We ran LAK + Boltzmann transport with a constant mean free path on tetragonal InNi2La2 in P4/mbm (r2SCAN-relaxed structure) (remark: not checked against measurements) and found that its three-axis-averaged transverse orbital Δρ/ρ(0) at Bℓ = 100 T nm (ℓ the mean free path) is 3.2 %, its three-axis-averaged transverse orbital Δρ/ρ(0) at Bℓ = 1000 T nm (ℓ the mean free path) is 64 %, its relative resistivity change from orbital motion in a longitudinal magnetic field, averaged over three axes at Bℓ = 100 T nm is 1.7 % and its relative resistivity change from orbital motion in a longitudinal magnetic field, averaged over three axes at Bℓ = 1000 T nm is 24 %.

We ran PBEsol + Boltzmann transport with a constant mean free path on antiperovskite TlY3C in Pm-3m (r2SCAN-relaxed structure) (remark: not checked against measurements; its Fermi surface is small, so slight doping could change this greatly) and found that its three-axis-averaged transverse orbital Δρ/ρ(0) at Bℓ = 100 T nm (ℓ the mean free path) is 8.2 %, its three-axis-averaged transverse orbital Δρ/ρ(0) at Bℓ = 1000 T nm (ℓ the mean free path) is 200 %, its relative resistivity change from orbital motion in a longitudinal magnetic field, averaged over three axes at Bℓ = 100 T nm is 1.0 % and its relative resistivity change from orbital motion in a longitudinal magnetic field, averaged over three axes at Bℓ = 1000 T nm is 5.8 %.

We ran HSE06 + Boltzmann transport with a constant mean free path on rhombohedral Ni2LaSi in R-3m (r2SCAN-relaxed structure) (remark: not checked against measurements) and found that its three-axis-averaged transverse orbital Δρ/ρ(0) at Bℓ = 100 T nm (ℓ the mean free path) is 1.3 %, its three-axis-averaged transverse orbital Δρ/ρ(0) at Bℓ = 1000 T nm (ℓ the mean free path) is 24 %, its relative resistivity change from orbital motion in a longitudinal magnetic field, averaged over three axes at Bℓ = 100 T nm is 0.59 % and its relative resistivity change from orbital motion in a longitudinal magnetic field, averaged over three axes at Bℓ = 1000 T nm is 13 %.

When cubic InPdLi2 in F-43m (r2SCAN-relaxed structure) is calculated with LAK + Boltzmann transport with a constant mean free path (remark: not checked against measurements), the three-axis-averaged transverse orbital Δρ/ρ(0) at Bℓ = 100 T nm (ℓ the mean free path) is 0.45 %, the three-axis-averaged transverse orbital Δρ/ρ(0) at Bℓ = 1000 T nm (ℓ the mean free path) is 18 %, the relative resistivity change from orbital motion in a longitudinal magnetic field, averaged over three axes at Bℓ = 100 T nm is 0.17 % and the relative resistivity change from orbital motion in a longitudinal magnetic field, averaged over three axes at Bℓ = 1000 T nm is 6.0 %.

We ran r2SCAN + Boltzmann transport with a constant mean free path on hexagonal ZnCaSi in P63/mmc (r2SCAN-relaxed structure) (remark: not checked against measurements) and found that its three-axis-averaged transverse orbital Δρ/ρ(0) at Bℓ = 100 T nm (ℓ the mean free path) is 1.7 %, its three-axis-averaged transverse orbital Δρ/ρ(0) at Bℓ = 1000 T nm (ℓ the mean free path) is 110 %, its relative resistivity change from orbital motion in a longitudinal magnetic field, averaged over three axes at Bℓ = 100 T nm is 0.18 % and its relative resistivity change from orbital motion in a longitudinal magnetic field, averaged over three axes at Bℓ = 1000 T nm is 3.8 %.

When C15 Ir2Lu (r2SCAN-relaxed structure) is calculated with r2SCAN+SOC + Boltzmann transport with a constant mean free path (remark: not checked against measurements), the three-axis-averaged transverse orbital Δρ/ρ(0) at Bℓ = 100 T nm (ℓ the mean free path) is 2.0 %, the three-axis-averaged transverse orbital Δρ/ρ(0) at Bℓ = 1000 T nm (ℓ the mean free path) is 62 %, the relative resistivity change from orbital motion in a longitudinal magnetic field, averaged over three axes at Bℓ = 100 T nm is 0.48 % and the relative resistivity change from orbital motion in a longitudinal magnetic field, averaged over three axes at Bℓ = 1000 T nm is 8.5 %.

When tetragonal InRh2La2 in P4/mbm (r2SCAN-relaxed structure) is calculated with r2SCAN + Boltzmann transport with a constant mean free path (remark: not checked against measurements), the three-axis-averaged transverse orbital Δρ/ρ(0) at Bℓ = 100 T nm (ℓ the mean free path) is 3.0 %, the three-axis-averaged transverse orbital Δρ/ρ(0) at Bℓ = 1000 T nm (ℓ the mean free path) is 78 %, the relative resistivity change from orbital motion in a longitudinal magnetic field, averaged over three axes at Bℓ = 100 T nm is 1.1 % and the relative resistivity change from orbital motion in a longitudinal magnetic field, averaged over three axes at Bℓ = 1000 T nm is 17 %.

We ran r2SCAN + Boltzmann transport with a constant mean free path on TaPd2 in Immm (r2SCAN structure, axes a < b < c) (remark: not checked against measurements) and found that its three-axis-averaged transverse orbital Δρ/ρ(0) at Bℓ = 100 T nm (ℓ the mean free path) is 0.46 %, its three-axis-averaged transverse orbital Δρ/ρ(0) at Bℓ = 1000 T nm (ℓ the mean free path) is 17 %, its relative resistivity change from orbital motion in a longitudinal magnetic field, averaged over three axes at Bℓ = 100 T nm is 0.41 % and its relative resistivity change from orbital motion in a longitudinal magnetic field, averaged over three axes at Bℓ = 1000 T nm is 13 %.